{"formula": "Ge13Si32Te55 glass", "xc": "r2SCAN+rVV10", "remark": "a learned potential made the glass; this method failed its lab check; its conductivities tend to be low", "Allen-Feldman thermal conductivity (600 K) [W/(m K)]": 0.134}
{"formula": "amorphous Sb27Ge5Te56S12", "xc": "r2SCAN+rVV10", "remark": "a learned potential made the glass; this method failed its lab check; its conductivities tend to be low", "Allen-Feldman thermal conductivity (100 K) [W/(m K)]": 0.141, "Allen-Feldman thermal conductivity (150 K) [W/(m K)]": 0.146, "Allen-Feldman thermal conductivity (200 K) [W/(m K)]": 0.149, "Allen-Feldman thermal conductivity (250 K) [W/(m K)]": 0.150, "Allen-Feldman thermal conductivity (400 K) [W/(m K)]": 0.151, "Allen-Feldman thermal conductivity (500 K) [W/(m K)]": 0.151}
{"formula": "Ge8S65Te27 glass", "xc": "r2SCAN+rVV10", "remark": "a learned potential made the glass", "static dielectric constant": 12.5}
{"formula": "Si-H glass (10 at.% H, balance Si, 2.382 g/cc)", "xc": "r2SCAN+rVV10", "remark": "a learned potential made the glass; this method failed its lab check; its conductivities tend to be low", "Allen-Feldman thermal conductivity (100 K) [W/(m K)]": 0.432, "Allen-Feldman thermal conductivity (150 K) [W/(m K)]": 0.562, "Allen-Feldman thermal conductivity (200 K) [W/(m K)]": 0.637, "Allen-Feldman thermal conductivity (250 K) [W/(m K)]": 0.683, "Allen-Feldman thermal conductivity (400 K) [W/(m K)]": 0.743, "Allen-Feldman thermal conductivity (500 K) [W/(m K)]": 0.759}